Simulation summary

Crystal; Case; Theory; Remark; Quadrupole coupling C_Q of ¹⁷O [MHz]
a-InGaZnO4 at a low density of 5.53 g/cm³; "O atom (bonded to 1 In and 2 Ga; 2.57 Å from the defect) at an O vacancy holding one H (charge -1; as H on metal; the missing O was bonded to 1 In, 2 Ga and 1 Zn; nearest metals Ga at 1.8 Å, In at 2.5 Å, Ga at 2.5 Å, Zn at 2.7 Å and Zn at 2.9 Å)"; HSE06 on r2SCAN geometries; "such values missed their lab check; a learned potential made the glass; it may ionize in a larger cell; metals trap two of the electrons, and in HSE06 such forms are almost never as stable as charge +1; includes a lasting rearrangement of the glass"; 6.09